rutile (TiO<sub>2</sub>), Si<sub>O</sub> center by r2SCAN with HSE06 band edges (remark: further charges may be stable) -> emission linewidth at 300 K for hole capture by the +3 charge state 0.56 eV
AgGaTe<sub>2</sub> (silver gallium telluride) [No. 122], Ga<sub>Te</sub> center by DFT-HSE06 -> emission bandwidth at 300 K for electron capture by a center of charge 0 0.25 eV